Within r2SCAN+D3(BJ), Cu₂CaSi (No. 194) (remark: doubtful) is found to have a D(E) averaged from about 0.4 eV below to about 0.4 eV above E_F of 0.307 states/eV per atom.
Within HSEsol, the point defect v_Si⁰ (site 2 of 3) in ZnRu₆Si₅ (No. 12) (24-atom supercell) is found to have a D(E) averaged from about 0.4 eV below to about 0.4 eV above E_F of 0.424 states/eV per atom.
Within MVS, Y5W2S12 (C2/m) (remark: doubtful: a missing or small moment may come from starting with too little spin, or none) is found to have a D(E) averaged from about 0.4 eV below to about 0.4 eV above E_F of 0.261 states/eV per atom.
The point defect Niᵢ⁰ in NiPdK₂H₆ (No. 164) (30-atom supercell) was studied in DFT-PBEsol, where its D(E) averaged from about 0.4 eV below to about 0.4 eV above E_F equals 0.133 states/eV per atom.
The point defect Ag_Pd (next to 8 Au and 4 Pd) in BiAu₄Pd₃ (No. 139) (substituted fraction x = 1/15) was studied in EV93, where its D(E) averaged from about 0.4 eV below to about 0.4 eV above E_F equals 0.419 states/eV per atom.
AlRu₂Sc₈ (No. 8) was studied in HISS, where its D(E) averaged from about 0.4 eV below to about 0.4 eV above E_F equals 0.489 states/eV per atom.
HfTa5Ir10 (P2/m) was studied in DFT (LDA), where its D(E) averaged from about 0.4 eV below to about 0.4 eV above E_F equals 0.619 states/eV per atom.
PdIr₂Y₃ (No. 65) was studied in DFT (r2SCAN), where its D(E) averaged from about 0.4 eV below to about 0.4 eV above E_F equals 0.409 states/eV per atom.
A neutral Ca vacancy in CaFe2SiP (I4mm) (25-atom cell) was studied in hybrid DFT (HSE06) (remark: doubtful: the cells may be in different spin or electronic states, so their differences needn't come from the stated change), where its D(E) averaged from about 0.4 eV below to about 0.4 eV above E_F equals 0.234 states/eV per atom and its total spin moment per cell equals 24.96 μ_B.
Within AM05, B2 PdAl (Pm-3m) is found to have a D(E) averaged from about 0.4 eV below to about 0.4 eV above E_F of 0.340 states/eV per atom.
Within r2SCAN+SOC, the point defect Zn_Ga in Ga₂In₆Sr (No. 123) (substituted fraction x = 1/8) is found to have a D(E) averaged from about 0.4 eV below to about 0.4 eV above E_F of 0.414 states/eV per atom.
Within r2SCAN-L, the point defect Cu_Si in ditantalum silicide (Ta₂Si) (No. 140) (substituted fraction x = 1/8) is found to have a D(E) averaged from about 0.4 eV below to about 0.4 eV above E_F of 0.568 states/eV per atom.
The point defect Zr_Fe⁰ in FeMnZrHf (No. 216) (32-atom supercell) was studied in DFT (r2SCAN), where its D(E) averaged from about 0.4 eV below to about 0.4 eV above E_F equals 0.664 states/eV per atom, its total spin moment per cell equals 0.002 μ_B and its maximum spin magnetic moment on a single atom equals 0.001 μ_B.
Within mBEEF, Sb substituting for Ta in 2H-TaSe2 (P63/mmc) (1 in 8) (remark: doubtful: the cells may differ in a second way, such as a distortion that only some of them made, so their differences needn't come from the stated change) is found to have a D(E) averaged from about 0.4 eV below to about 0.4 eV above E_F of 0.535 states/eV per atom.
Within BEEF-vdW, TaIrRhZn (I-4m2) is found to have a D(E) averaged from about 0.4 eV below to about 0.4 eV above E_F of 0.304 states/eV per atom.
The point defect Oᵢ⁰ in Fr₃As (No. 194) (24-atom supercell) was studied in DFT-PBEsol, where its D(E) averaged from about 0.4 eV below to about 0.4 eV above E_F equals 0.995 states/eV per atom.
The point defect Ta_Ti in Ni₄Ti₃ (No. 148) (substituted fraction x = 1/12) was studied in DFT-PBEsol, where its D(E) averaged from about 0.4 eV below to about 0.4 eV above E_F equals 0.890 states/eV per atom.
A neutral Ni vacancy (next to 6 Al, 2 Cu and 4 Ni) in Ni3CuAl2 (Cmmm) (36-atom cell) was studied in r2SCAN+rVV10, where its D(E) averaged from about 0.4 eV below to about 0.4 eV above E_F equals 0.451 states/eV per atom.
Within DFT-PBEsol, Pt5Cu (Cmmm) is found to have a D(E) averaged from about 0.4 eV below to about 0.4 eV above E_F of 1.067 states/eV per atom.
Within r2SCAN+rVV10, the point defect Va_V⁰ in FeMoV₂ (No. 123) (32-atom supercell) is found to have a D(E) averaged from about 0.4 eV below to about 0.4 eV above E_F of 0.679 states/eV per atom.
Within DFT-PBEsol, the point defect v_B⁰ in CrB-type nickel monoboride (24-atom supercell) is found to have a D(E) averaged from about 0.4 eV below to about 0.4 eV above E_F of 0.350 states/eV per atom.
The point defect v_Al⁰ (site 2 of 3) in Al₄AgPd₃Y₂ (No. 115) (30-atom supercell) was studied in hybrid DFT (HSE06), where its D(E) averaged from about 0.4 eV below to about 0.4 eV above E_F equals 0.477 states/eV per atom.
scandium monosilicide (ScSi) (No. 62) was studied in DFT-PBEsol, where its D(E) averaged from about 0.4 eV below to about 0.4 eV above E_F equals 0.513 states/eV per atom.
Sn₂HfS₂Te₄ (No. 8) was studied in mTASK, where its D(E) averaged from about 0.4 eV below to about 0.4 eV above E_F equals 0.356 states/eV per atom.
Within DFT-PBEsol, a vanadium-for-Ti substitution in ZnTi₂N MAX phase (substituted fraction x = 1/16) is found to have a D(E) averaged from about 0.4 eV below to about 0.4 eV above E_F of 0.550 states/eV per atom.
The point defect Va_C⁰ in V₄C₂Si (No. 63) (42-atom supercell) was studied in hybrid DFT (HSE06), where its D(E) averaged from about 0.4 eV below to about 0.4 eV above E_F equals 0.420 states/eV per atom.
The point defect Rh_Co in L12 Pt₃Co (substituted fraction x = 1/8) was studied in hybrid DFT (HSE06), where its D(E) averaged from about 0.4 eV below to about 0.4 eV above E_F equals 0.549 states/eV per atom, its degree of spin polarisation around E_F equals -4.03 % and its maximum spin magnetic moment on a single atom equals 2.485 μ_B.
Within DFT-PBEsol, Ir4NbSn7 (Fd-3m) (far pair) (remark: doubtful) is found to have a D(E) averaged from about 0.4 eV below to about 0.4 eV above E_F of 0.438 states/eV per atom and an E_int of the pair (< 0 for attraction) of 0.529 eV.
WSnS2Te2 (P1) was studied in DFT (LDA), where its D(E) averaged from about 0.4 eV below to about 0.4 eV above E_F equals 0.363 states/eV per atom.
In substituting for Ag (site 3 of 3) in Ag2Cu (C2/m) (1 in 24) was studied in DFT (r2SCAN), where its D(E) averaged from about 0.4 eV below to about 0.4 eV above E_F equals 0.268 states/eV per atom.
Co4CuSe8 (F-43m) was studied in hybrid DFT (HSE06), where its D(E) averaged from about 0.4 eV below to about 0.4 eV above E_F equals 0.316 states/eV per atom.
The point defect v_Y⁰ (16-fold site) in Al₂AgY (No. 12) (36-atom supercell) was studied in DFT-PBEsol, where its D(E) averaged from about 0.4 eV below to about 0.4 eV above E_F equals 0.493 states/eV per atom.